DFT results

[PBEsol] Al4PAs2Sb in Pmm2, no. 25, -1% [001] uniaxial strain: longest Al–neighbour distance in the first coordination sphere = 2.608 Å, mean lateral strain ε_lat = 0.339 %